Simulation summary

We ran r2SCAN with a full core hole on an O atom (neighbours Ga at 1.90 Å (which has 4 O), Zn at 1.99 Å (4 O), Zn at 2.15 Å (5 O), Zn at 2.21 Å (4 O); 2.55 Å from the defect) at an O vacancy (charge 0; the missing O was bonded to 2 Ga and 1 Zn; nearest metals Zn at 1.5 Å, Ga at 1.6 Å, Ga at 2.5 Å, Zn at 3.0 Å and Ga at 3.3 Å) in amorphous Ga-Zn oxide (Ga:Zn = 1:1) (1 eV broadening, energy scale calibrated to ZnO's measured peak) (remark: such values missed their lab check; a learned potential made the glass) and found that its onset energy of the oxygen K-edge NEXAFS spectrum at the 0.25 Mb level is 531.87 eV, its O K-edge XAS intensity-weighted average energy (IWAE, 528–548 eV) is 538.35 eV, its E_peak (O K-edge XAS, peak 1 of 4) is 533.1 eV, its E_peak (O K-edge XAS, 2nd of 4 peaks) is 535.2 eV, its energy of the 3rd of 4 absorption maxima at the oxygen K edge is 539.5 eV and its O K-edge XAS peak position (4th of 4 peaks) is 544.3 eV.
When Fe_Pt in free-standing monolayer 1T-PtS2 is calculated with HSE06 (remark: a hybrid suits the metal reservoir poorly; a lower bound, as the guest's own compounds aren't counted; not checked against measurements), the formation energy at q = 0 under platinum-rich conditions with body-centered cubic iron as the Fe source is 0.81 eV and the formation energy at q = 0 under sulfur-rich conditions with body-centered cubic iron as the Fe source is -0.63 eV.
When SiHI2 adsorbed on a silicon-terminated NiSi2(111) slab precovered with 6.1 iodine atoms per nm² (surface cell area 1.15 nm²) is calculated with rev-vdW-DF2, the shortest adsorbate-surface Si-Si bond length is 2.40 Å, the nearest surface Si distance from adsorbate I is 2.77 Å, the longest intra-adsorbate I-Si bond length is 2.61 Å and the length of the Si–H bond in the adsorbed state is 1.48 Å.
When Hf0.5Zr0.5O2:Sr (Pca2₁, 3.12% cation-site substitution, 1.56% of O sites vacant for charge balance) (biaxially strained (+3%) (001) film, single Zr16Hf15SrO63 SQS, coherent polarization reversal, O-crossing path through Pbcm (cation planes traversed)) is calculated with r2SCAN+rVV10 (remark: this method missed its lab check; real films switch at far lower fields), the homogeneous-switching coercive field from the path's steepest slope, forward is 15.7 MV/cm and the intrinsic coercive field for backward switching, from the steepest slope of the energy path is 15.6 MV/cm.
When niobium diffusion via vacancies in tantalum disilicide [P6222] (on the Ta sublattice, in a pair with one Ta vacancy) is calculated with r²SCAN, the Bader charge on Nb at the saddle point is 0.88 e, the local magnetic moment on Nb in the transition state is 0 μ_B, the saddle-point relaxation volume is 4.6 Å^3, the shortest Nb-Si interatomic distance at the saddle point is 2.59 Å and the shortest Nb-Ta interatomic distance at the saddle point is 3.19 Å.
We ran TASK on r2SCAN geometries on GaP (F-43m) with Be replacing 1.56% of the Ga atoms (3.9×10²⁰ cm⁻³) (periodic neutral impurities, r2SCAN lattice of the undoped host, spin-orbit coupling neglected) (remark: the same calculation in HSE06 missed its lab check) and found that its theoretical band gap change of the undoped host at the same hole concentration in a jellium background is 0.012 eV, its optical effective mass m*_opt of the dopant-free host with as many holes and a uniform neutralizing background is 0.424 m_e and its unscreened intraband plasma energy ħω_p of the undoped host cell charged with an equal number of holes in jellium is 1.12 eV.
When a wurtzite-phase AlN (0001) layer between two grounded Ru (0001) contacts (8 cation planes thick, hcp Ru strained to fit the film, abrupt single-domain model, with 1/3 N removed for each outermost cation at its top interface, polarized toward the top interface) is calculated with PBEsol on r2SCAN+rVV10 geometries (remark: not checked against measurements; a band edge may be pinned at the Fermi level), the electric field across the film thickness (negative when opposing the polarisation) is -12.6 MV/cm.
When the etch step (*Si)SiCl3 + HCl(g) → *SiH + SiCl4(g) (HCl breaking the last Si-Si back bond; once the site has reacted with 2 HCl) on dimerized Si0.5Ge0.5(100)-(2×1) with all dimer atoms singly capped by chlorine (starting coordination of the Si site: 3 Cl at 2.04, 2.04, 2.04 Å + 1 Si at 2.38 Å, scissile bond 2.38 Å, A_cell = 1.22 nm²) is calculated with HSE06-D3(BJ)//r2SCAN+rVV10 with a ωB97M-V cluster correction (remark: r2SCAN+rVV10 missed its lab check on barriers; a higher saddle may lie on the way; a lower path may exist; includes the strain of a crowded layer; one random arrangement of the alloy), the forward barrier from the adsorbed state is 2.20 eV, the energy of the transition state with respect to the infinitely separated reactants is 2.03 eV and the max(E_later − E_earlier) over all pairs of states on the reaction pathway, desorption included is 2.20 eV.
We ran r²SCAN on oxygen interstitial close to the amorphous Al2O3/amorphous In3GaZn2O8 interface (1.4 Å from interface 2 inside amorphous Al2O3, coordinated by 1 Al + 2 O in the +2 charge state and by 3 Al + 1 In in the -2 state) (remark: one site in one model; a metastable level in HSE06; the glass itself may hold the carrier; the same calculation in HSE06 missed its lab check) and found that its 0/-1 CTL referenced to the VBM of amorphous In3GaZn2O8 is 0.62 eV.
We ran r2SCAN on HSE06 geometries on a vanadium-on-germanium substitution in tetragonal germanium oxide (charge -1, spin 1, about D2h symmetry, nucleus: V with 6 O at 1.97 Å, part of the defect and with the most spin) and found that its spin density integrated over the atom's Voronoi cell is 1.792 electrons.
When an In atom dissolved interstitially in amorphous CaMgSi2O6 (total cell charge +2, mean over cells of the lowest-energy site) is calculated with r²SCAN (remark: this method missed its lab check; a learned potential made the glass), the minimum interatomic distance to In is 2.14 Å.
We ran transition-state theory with Eckart tunneling on PBE0-D3(BJ)//ωB97X-D3(BJ) on the gas-phase addition W((CH3)3CN)2(N(CH3)2)2 + H2O → W((CH3)3CNH)((CH3)3CN)(N(CH3)2)2(OH) (remark: not checked against measurements; may be far slower at low pressure) and found that its common logarithm of the high-pressure limiting rate coefficient in cm³ molecule⁻¹ s⁻¹ at 100 °C is -19.3, its common logarithm of the high-pressure limiting rate coefficient in cm³ molecule⁻¹ s⁻¹ at 200 °C is -18.3, its common logarithm of the high-pressure limiting rate coefficient in cm³ molecule⁻¹ s⁻¹ at 300 °C is -17.7 and its common logarithm of the high-pressure limiting rate coefficient in cm³ molecule⁻¹ s⁻¹ at 400 °C is -17.1.
When ruthenium metal [Fm-3m] (isotropic in-plane tensile strain, (100) orientation, out-of-plane lattice spacing optimized) is calculated with RPBE (remark: past the first instability in r2SCAN), the average in-plane true stress at 6% biaxial strain is 22.5 GPa, the average in-plane true stress at 8% biaxial strain is 27.4 GPa, the average in-plane true stress at 10% biaxial strain is 30.4 GPa, the average in-plane true stress at 11.4% biaxial strain is 31.2 GPa, the average in-plane true stress at 12% biaxial strain is 31.2 GPa and the average in-plane true stress at 12.5% biaxial strain is 30.8 GPa.
When a free-standing ZrO2 slab (parent phase: polar orthorhombic Pca21, orientation: (101), cation layers: 5) (polar axis [001], no adsorbates) is calculated with HSE06 on r2SCAN+rVV10 geometries (remark: not checked against measurements; it may have no barrier to the lower form; only metastable; the k-mesh can miss a band edge), the IE (positive polar face) is 5.81 eV, the IE of the P⁻ face is 7.32 eV, the electron affinity E_vac − EC on the side with positive bound polarization charge is 1.33 eV, the E_vac − E_CBM at the negative polar face is 2.84 eV and the theoretical band gap (counting any surface states) is 4.48 eV.
When the ligand transfer F* + B(OCH3)3 → OCH3* + BF(OCH3)2, which hands OCH3 to a top Ga atom (originally bonded to 3 F and 2 O) on fluorine-passivated β-Ga2O3(010) with 11.6 fluorine atoms per nm² (1.37 nm² surface cell) is calculated with RPBE//r2SCAN+rVV10 (remark: r2SCAN+rVV10 missed its lab check on barriers; a higher saddle may lie on the way; a lower path may exist; the saddle may be that of another motion; the surface is metastable, as it has a lower form), the activation energy Ea, referenced to the adsorbed state is 1.33 eV, the ETS − E_separated reactants is 1.19 eV, the reverse barrier from the adsorbed products is 0.05 eV and the largest cumulative energy rise from any state to a later one on the reaction and desorption pathway is 1.33 eV.
When a free-standing 1.82 nm thick (111) film of niobium metal [Im-3m] (number of atomic layers: 19, T: 300 K, transport axis: [1-21]) is calculated with PBEsol on rescaled r2SCAN geometries (remark: not checked against measurements; functionals differ widely on its moments), the Sharvin conductance per width GSh/W at a Fermi-level offset of -0.2 eV is 20.3 G₀/nm, the Sharvin conductance per width GSh/W at a Fermi-level offset of -0.1 eV is 17.4 G₀/nm, the Sharvin conductance per width GSh/W at a Fermi-level offset of +0.1 eV is 14.4 G₀/nm and the Sharvin conductance per width GSh/W at a Fermi-level offset of +0.2 eV is 13.0 G₀/nm.